gaseous Fe(CO)3(py)⁺, quartet, cation of: tricarbonyl(pyridine)iron; B2GP-PLYP-D3(BJ)//ωB97X-D3(BJ) (remark: a ground state's spin is unsure); electronic spin-state splitting E_doublet − E_quartet -0.19 eV